| Formula | Space group | Case | Functional | Calculated smallest direct gap [eV] |
|---|---|---|---|---|
| AlPo<sub>2</sub>Tl | I4/mcm, #140 | (101) facet, 5.4 Å film | HSE12 | 1.786 |
| KNa<sub>2</sub>P (potassium sodium phosphide) | Pmmn, #59 | (100) facet, 4.9 Å film | HSE12 | 1.032 |
| CSi<sub>8</sub>Sn | Cm, #8 | (010) facet, 3.7 Å film | HSE06 | 1.541 |
| Ag<sub>2</sub>CdGeSe<sub>2</sub>Te<sub>2</sub> | Fmm2, #42 | - | HSE06 | 0.437 |